With DD-r2SCAN, we obtain for a vacancy of O next to a vacancy of O in HfZrO4 (space group Pc) (on the O site with 2 Hf + 1 Zr neighbours at a mean 2.11 Å and the O site with 2 Hf + 2 Zr neighbours at a mean 2.19 Å, net spin 0 μB at charge +2 and 1 μB at charge +1) (remark: a lower electronic state was found; the host also self-traps holes; such barriers missed their lab check, and real ones can be far lower) a Marcus capture barrier (hole capture at charge +1) of 1.77 eV.
With r2SCAN ΔSCF on r2SCAN+rVV10 geometries, we obtain for a C atom (in C14H17Ru; bonded to 3 C and Ru; one of 2 alike) of reacted Ru(EtCp)2 (split into C14H17Ru (on Ta) and H (on Ta)) on bare Ta(110) surface (at a coverage of 0.81/nm²) (remark: not checked against measurements; other products may be lower) a core-level C 1s binding-energy shift (relative to C bonded to 3 C and Ru in gaseous Ru(EtCp)2, after adding the adsorbate-free surface's work function) of -0.50 eV, an initial-state part of the C 1s shift (relative to C bonded to 3 C and Ru in gaseous Ru(EtCp)2, after adding the adsorbate-free surface's work function) of 1.77 eV and a final-state (screening) part of the C 1s shift (relative to C bonded to 3 C and Ru in gaseous Ru(EtCp)2, after adding the adsorbate-free surface's work function) of -2.27 eV.
Calculations on an O atom (bonded to 2 In and 2 Ga; 2.42 Å from the defect) at an O vacancy (charge +2; the missing O was bonded to 2 Ga and 2 Zn; nearest metals Ga at 2.1 Å, Zn at 2.2 Å, Zn at 2.5 Å, Ga at 2.6 Å and Ga at 3.4 Å) in amorphous InGaZnO_x (In/Ga/Zn molar ratio 1/2/1) with DFT-r2SCAN (remark: such values missed their lab check; a learned potential made the glass) yield a quadrupole coupling C_Q of ¹⁷O of -3.48 MHz and a field-gradient asymmetry η of 0.86.
Calculations on an O atom (bonded to 2 Ga and 2 Zn; 3.98 Å from the defect) at an O vacancy with two H 3.4 and 5.8 Å away (charge +2; as one H on metal and a hydroxyl; the missing O was bonded to 2 Ga and 1 Zn; the metals nearest to the vacant site are Ga at 1.7 Å, Ga at 2.0 Å, Zn at 2.2 Å, Ga at 3.3 Å and Zn at 3.4 Å) in amorphous Ga-Zn mixed oxide with a molar Ga-to-Zn ratio of 2:1 with DFT-r2SCAN (remark: such values missed their lab check; a learned potential made the glass; includes a lasting rearrangement of the glass) yield a quadrupole coupling C_Q of ¹⁷O of -2.83 MHz and a field-gradient asymmetry η of 0.59.